DFT results

Formula & Space group & Case & Theory & Remark & Highest-frequency Γ mode without LO–TO splitting [1/cm] \\
\hline
BaCoIn3 & Pm-3m & - & SevenNet-0 (machine-learned potential) & without LO-TO splitting & 207 \\
Na$_2$Pt & Fm-3m, no. 225 & - & DFT (PBEsol) & without LO-TO splitting & 186 \\
CdHg$_5$S$_4$Te$_2$ & P3m1, no. 156 & - & DFT (r2SCAN) & without LO-TO splitting & 273 \\
PbSiGe2 & C2/m & +1% uniaxial strain along [010] & DFT (r2SCAN) & without LO-TO splitting & 374 \\